DFT results

isotropic Eliashberg theory in r2SCAN gives YTc2Si (yttrium technetium silicide) (Cmcm) (spin-orbit: if heavy) a superconducting temperature by isotropic Eliashberg theory in r2SCAN, with any correction for spin-orbit coupling of 0.4 K. isotropic Eliashberg theory in r2SCAN predicts that YSc2Zr2N5 (R-3m) (spin-orbit: if heavy) has a superconducting temperature by isotropic Eliashberg theory in r2SCAN, with any correction for spin-orbit coupling of 1.1 K. isotropic Eliashberg theory in r2SCAN predicts that Ti2NbGaH (titanium niobium gallium hydride) (P4/mmm) (spin-orbit: if heavy) has a superconducting temperature by isotropic Eliashberg theory in r2SCAN, with any correction for spin-orbit coupling of 12.7 K. isotropic Eliashberg theory in r2SCAN gives LiN2 (lithium nitride) (R-3m) (spin-orbit: if heavy) a superconducting temperature by isotropic Eliashberg theory in r2SCAN, with any correction for spin-orbit coupling of 4.4 K. isotropic Eliashberg theory in r2SCAN gives LiSi3B2 (Cm) (spin-orbit: if heavy) a superconducting temperature by isotropic Eliashberg theory in r2SCAN, with any correction for spin-orbit coupling of 9.6 K. Eliashberg theory (on r2SCAN's linear response, with PBEsol's spin-orbit correction) predicts that MgNb5Sb2 (magnesium niobium antimonide) (P-4m2) (spin-orbit: if heavy) has a superconducting temperature by isotropic Eliashberg theory in r2SCAN, with any correction for spin-orbit coupling of 9.2 K, a superconducting temperature by anisotropic Eliashberg theory in r2SCAN, with any correction for spin-orbit coupling of 9.7 K, an electron-phonon coupling λ of 0.94, a logarithmic mean energy of the phonons that couple of 15.0 meV, a Sommerfeld coefficient γ in r2SCAN, with any correction for spin-orbit coupling of 26.24 mJ/(mol K²) and a London penetration depth without defects in r2SCAN, with any correction for spin-orbit coupling of 96 nm. isotropic Eliashberg theory in r2SCAN predicts that the Nb-V compound NbV2 (Fd-3m) (spin-orbit: if heavy) has a superconducting temperature by isotropic Eliashberg theory in r2SCAN, with any correction for spin-orbit coupling of 17.5 K. isotropic Eliashberg theory in r2SCAN predicts that Ti3NbN4 (titanium niobium nitride) (Pm-3m) has a superconducting temperature by isotropic Eliashberg theory in r2SCAN, with any correction for spin-orbit coupling of 22.8 K. Eliashberg theory (on r2SCAN's linear response, with PBEsol's spin-orbit correction) gives the Hf-Nb-Cu compound HfNb2Cu (C2/m) (spin-orbit: if heavy) a superconducting temperature by isotropic Eliashberg theory in r2SCAN, with any correction for spin-orbit coupling of 12.5 K, a superconducting temperature by anisotropic Eliashberg theory in r2SCAN, with any correction for spin-orbit coupling of 13.1 K, an electron-phonon coupling λ of 1.17, a logarithmic mean energy of the phonons that couple in r2SCAN, with any correction for spin-orbit coupling of 13.7 meV, a Sommerfeld coefficient γ in r2SCAN, with any correction for spin-orbit coupling of 21.00 mJ/(mol K²) and a London penetration depth without defects in r2SCAN, with any correction for spin-orbit coupling of 60 nm. Eliashberg theory (on r2SCAN's linear response, with PBEsol's spin-orbit correction) gives Hf2CN (I4_1/amd) (spin-orbit: if heavy) a superconducting temperature by isotropic Eliashberg theory in r2SCAN, with any correction for spin-orbit coupling of 0.7 K, a superconducting temperature by anisotropic Eliashberg theory in r2SCAN, with any correction for spin-orbit coupling of 0.7 K, an electron-phonon coupling λ of 0.42, a logarithmic mean energy of the phonons that couple of 32.8 meV, a Sommerfeld coefficient γ in r2SCAN, with any correction for spin-orbit coupling of 2.67 mJ/(mol K²) and a London penetration depth without defects in r2SCAN, with any correction for spin-orbit coupling of 37 nm. isotropic Eliashberg theory in r2SCAN predicts that the Ti-V-Tc compound TiVTc2 (P4/mmm) has a superconducting temperature by isotropic Eliashberg theory in r2SCAN, with any correction for spin-orbit coupling of 0.6 K. isotropic Eliashberg theory in r2SCAN predicts that YRu3B2 (P6/mmm) (spin-orbit: if heavy) has a superconducting temperature by isotropic Eliashberg theory in r2SCAN, with any correction for spin-orbit coupling of 3.6 K. isotropic Eliashberg theory in r2SCAN gives V4BP3 (P6_3/mmc) (spin-orbit: if heavy) a superconducting temperature by isotropic Eliashberg theory in r2SCAN, with any correction for spin-orbit coupling of 0.0 K. isotropic Eliashberg theory in r2SCAN gives ZrSc3C3O (Pmmm) a superconducting temperature by isotropic Eliashberg theory in r2SCAN, with any correction for spin-orbit coupling of 0.3 K. isotropic Eliashberg theory in r2SCAN gives Nb2MoSe (P4/nmm) (spin-orbit: if heavy) a superconducting temperature by isotropic Eliashberg theory in r2SCAN, with any correction for spin-orbit coupling of 8.2 K. isotropic Eliashberg theory in r2SCAN gives Sc4GeS3 (P4/mmm) (spin-orbit: if heavy) a superconducting temperature by isotropic Eliashberg theory in r2SCAN, with any correction for spin-orbit coupling of 2.0 K.